Compound, Symmetry, Method, Result
trigonal As2CrMn, P-3m1, r²SCAN, nearest-neighbour Cr–As distance 2.58 Å; nearest-neighbour Mn–As distance 2.60 Å
rhombohedral B2EuO6Sc, R-3, r²SCAN, nearest-neighbour B–O distance 1.38 Å; nearest-neighbour Sc–O distance 2.11 Å; nearest-neighbour Eu–O distance 2.36 Å
monoclinic Cl2I4NpRb2, C2/m, r²SCAN+U, nearest-neighbour Np–Cl distance 2.58 Å; nearest-neighbour Np–I distance 3.02 Å; nearest-neighbour Rb–Cl distance 3.41 Å
La4PdSe3, P2/c, r²SCAN+rVV10, nearest-neighbour La–Pd distance 2.97 Å; nearest-neighbour La–Se distance 3.02 Å
tetragonal AgBa5Pt2, I4/mcm, r²SCAN, Pt–Pt nearest-neighbor distance 3.14 Å; nearest-neighbour Ba–Pt distance 3.24 Å; nearest-neighbour Ba–Ag distance 3.71 Å
tetragonal CrPtRh2, P4/mmm, r²SCAN, nearest-neighbour Cr–Rh distance 2.70 Å; nearest-neighbour Rh–Pt distance 2.70 Å
monoclinic PPd8Sn2, C2/m, r²SCAN, nearest-neighbour Pd–P distance 2.28 Å; nearest-neighbour Pd–Sn distance 2.73 Å
trigonal ordered Rb0.5Na0.5InI4, P-3, r²SCAN+rVV10, nearest-neighbour In–I distance 2.72 Å; nearest-neighbour Na–I distance 3.13 Å; nearest-neighbour Rb–I distance 4.26 Å
tetragonal Ac2N2S2Zr, I4/mmm, r²SCAN, nearest-neighbour Zr–N distance 2.17 Å; nearest-neighbour Zr–S distance 2.66 Å; nearest-neighbour Ac–N distance 2.84 Å
orthorhombic BaInMg, Imm2, r²SCAN, nearest-neighbour Mg–In distance 3.05 Å; nearest-neighbour Ba–In distance 3.62 Å; nearest-neighbour Ba–Mg distance 3.64 Å
tetragonal ordered CaPd2Sn0.5Si1.5, P-4m2, r²SCAN, nearest-neighbour Pd–Si distance 2.39 Å; nearest-neighbour Pd–Sn distance 2.63 Å; nearest-neighbour Ca–Pd distance 3.19 Å
orthorhombic IrLaSe3, Pnma, r²SCAN, nearest-neighbour Ir–Se distance 2.48 Å; nearest-neighbour La–Se distance 3.07 Å